DFT results

manganese iron oxide (MnFeO₃) [Cc, no. 9] by DFT-HSE06 → calculated energy band gap 2.7 eV
Ba1 Bi1 O6 Sc1 Sr1 [F4̄3m, no. 216] by DFT-HSE06 → calculated energy band gap 3.6 eV
Au1 K3 N6 [P3̄m1, no. 164] by DD-RSH-CAM with spin-orbit coupling → calculated energy band gap 3.7 eV
pyrite-type PbO2 [Pa-3] by DFT-r2SCAN → calculated energy band gap 0.0 eV [experiment: PbO2 (β, P42/mnm): optical gap = 1.7 eV]
barium actinium bismuth oxide (Ba₂AcBiO₆) [Pc, no. 7] by DFT-r2SCAN → calculated energy band gap 2.6 eV
Mg5SeS4 [R-3m] by DD-r2SCANH with spin-orbit coupling → calculated energy band gap 3.6 eV
Cl4 Cs2 I2 Pt1 [I4/mmm, no. 139] by DFT-HSE06 → calculated energy band gap 0.6 eV
thallium gold chloride (TlAuCl₄) [C2/c, no. 15] by r2SCAN+rVV10 → calculated energy band gap 1.7 eV
intermetallic La₂Mg₃Bi₄ [P3̄m1, no. 164] by DFT-PBE → calculated energy band gap 0.3 eV
As3 F1 O4 [P1, no. 1] by DFT-HSE06 → calculated energy band gap 4.7 eV
KAsF6 [R-3] by DFT-HSE06 → calculated energy band gap 8.2 eV
Ag1 Bi1 I2 Te1 [P3m1, no. 156] by DFT-HSE06 → calculated energy band gap 1.0 eV